| Formula | Space group | Functional | Calculated electronic band gap [eV] |
|---|---|---|---|
| InH2F | P4/mmm, no. 123 | LAK | 0.00 |